Simulation summary

Formula; Space group; Theory; Result
Sc2OBr3; C2/m; HSE06; "calculated least direct gap 1.32 eV; calculated band gap with spin-orbit coupling 1.05 eV"
RbPCl4; C2/m, monoclinic; r²SCAN+rVV10; formation energy -1.28 eV per atom
Sn2Se3S; Pmn21; HSE06; calculated band gap 1.24 eV
SrNiIr; Imma; r2SCAN; "log moment slope with log volume 2.52; hydrostatic bulk modulus 118 GPa"